{"formula": "a-In-Ga-O (cation ratio In:Ga = 1:5)", "case": "Ga atom (bonded to 5 O; 3.11 Å from the defect) at interstitial H (charge -1; as H on metal; nearest metals Ga at 1.5 Å, In at 2.2 Å, Ga at 2.7 Å, Ga at 3.1 Å and Ga at 3.2 Å)", "xc": "DFT (r2SCAN)", "remark": "such values missed their lab check; a learned potential made the glass; usually not the lowest form at this charge", "⁷¹Ga NMR quadrupolar coupling parameter C_Q [MHz]": 7.9, "asymmetry ηQ of the quadrupole coupling tensor": 0.56}
{"formula": "a-Ga-Zn-O (cation ratio Ga:Zn = 5:1)", "case": "Ga atom (bonded to 4 O at 1.82 to 1.92 Å), defect-free, quenched sample 4", "xc": "LAK on r2SCAN geometries", "remark": "such values missed their lab check; a learned potential made the glass", "⁷¹Ga NMR quadrupolar coupling parameter C_Q [MHz]": 18.0}